Simulation summary

Crystal; Space group; Functional; Remark; top zone-centre optical mode [cm-1]
SnNi2Sc2; Immm; DFT (r2SCAN); without LO-TO splitting; 252
Ag2LaMg; R-3m; WC; without LO-TO splitting; 248